crystal & space group & system & functional & remark & result \\
\hline
PtCu5 & C2/m & - & TPSS & - & density of states within about 0.2 eV of the Fermi level 0.316 states/eV per atom \\
WTiS2Te2 & P-6m2 & - & PBE+D3(BJ) & - & density of states within about 0.2 eV of the Fermi level 0.649 states/eV per atom; spin polarisation near the Fermi level 30.96 %; largest spin moment on one atom 0.168 μB \\
NbSiC2 & P63mc & - & TPSS & - & density of states within about 0.2 eV of the Fermi level 0.404 states/eV per atom \\
trigonal C$_4$GeSi$_3$Sn$_2$ & P3m1, No. 156 & -2.25% biaxial strain in the (0001) plane & LAK & - & density of states within about 0.2 eV of the Fermi level 0.138 states/eV per atom \\
tetragonal C$_2$GaInMn$_6$ & P4/mmm, No. 123 & +3% biaxial strain in the (001) plane, other dimensions held & DFT (PBE) & - & density of states within about 0.2 eV of the Fermi level 0.973 states/eV per atom; spin polarisation near the Fermi level -28.19 %; largest spin moment on one atom 2.622 μB; energy relative to the unstrained cell 23.21 meV/atom; mean in-plane stress, positive in tension 6.142 GPa \\
tetragonal Cu$_2$HgPbTe$_4$ & I$\bar{4}$2m, No. 121 & - & r2SCAN meta-GGA & - & density of states within about 0.2 eV of the Fermi level 0.235 states/eV per atom \\
trigonal AgAu$_6$In$_2$Pd & P3m1, No. 156 & at 4 GPa & DFT (PBE) & doubtful & density of states within about 0.2 eV of the Fermi level 0.333 states/eV per atom \\
rhombohedral AlGaO$_3$ & R3m, No. 160 & - & TPSS & doubtful & density of states within about 0.2 eV of the Fermi level 0.057 states/eV per atom \\